the AgPdSrBa (110) surface (space group F-43m, cubic) (10.8 Å film) was studied in PET-OMAD-S (machine-learned potential), where its surface energy σ equals 0.4 J/m2.

Within r²SCAN, a neutral Ru vacancy in PtFeRuNb (space group Pmmm, orthorhombic) (32-atom cell) is found to have an avg. 1NN radial relaxation around the defect (+ outward, − inward) of -0.009 Å and a maximum host-atom displacement of 0.109 Å.

the ordered Sn0.5Ge0.5Se0.5Te0.5 (010) surface (space group Cc, monoclinic) (4.2 Å film) was studied in DFT-LDA, where its conduction band minimum below the vacuum level equals 4.1 eV.

A sheet of Tl2ZrBr6 (space group R-3) (3 layers) was studied in HSE, where its conduction band minimum below the vacuum level equals 3.7 eV.

Within r²SCAN, InBa2O4 (space group I4/mmm, tetragonal) is found to have a density of electronic states g(E) within roughly 0.2 eV on either side of the Fermi level of 1.042 states/eV per atom.

Within PET-OMat-S (machine-learned potential), RuNi3Cu2 (space group P3m1) (remark: without LO-TO splitting) is found to have a top zone-centre optical mode of 283 cm-1.

A neutral Ag vacancy in Ag2BaBSe4 (space group I-42m, tetragonal) (32-atom cell) was studied in r²SCAN, where its density of electronic states g(E) within roughly 0.4 eV on either side of the Fermi level equals 0.369 states/eV per atom.

Within HSE06+D3(BJ), an isolated sheet of HfSeHBr (space group R3m, rhombohedral) (3 layers) is found to have a calculated VBM–CBM gap of 0.4 eV.

The (010) surface of RuCrO4 (space group Cmmm) (9.6 Å film) was studied in r²SCAN+rVV10 (remark: doubtful), where its surface energy σ equals 1.3 J/m2.

Within DFT-LDA, CaZn2 (space group P63/mmc) is found to have a density of electronic states g(E) within roughly 0.4 eV on either side of the Fermi level of 0.467 states/eV per atom.

Within GGA-PBEsol, a (11-20) film of RuAgCu2 (about 8 Å thick) is found to have a vacuum work function of 4.4 eV.

Within r²SCAN, neutral Ni on the Pd site in GaNiPdSc (space group F-43m, cubic) (32-atom cell) is found to have an avg. 1NN radial relaxation around the defect (+ outward, − inward) of -0.065 Å and a maximum host-atom displacement of 0.078 Å.

Within GGA-PBEsol, SrSbS2I (space group P21/m, monoclinic) is found to have a shortest interatomic contact of 2.424 Å.

Within r²SCAN0, a neutral Os vacancy in OsRb2O2F4 (space group C2/m, monoclinic) (36-atom cell) is found to have a calculated width of the largest electronic gap close to E_F of 1.481 eV, a calculated E_gap (HOMO-LUMO) of 0.000 eV and a highest spin moment of any atom of 0.363 Bohr magnetons.

The (11-20) surface of Mg2Cd3SSe4 (space group R3m) (8.4 Å film) was studied in r²SCAN, where its surface energy σ equals 0.4 J/m2.

Al4Au3Ca2Si2 (space group Cmmm, orthorhombic) was studied in r²SCAN, where its a-axis lattice constant equals 4.123 Å, its lattice parameter b equals 24.45 Å, its c equals 4.263 Å, its density equals 6.454 g/cm³, its average nearest-neighbor distance equals 2.635 Å and its shortest interatomic contact equals 2.408 Å.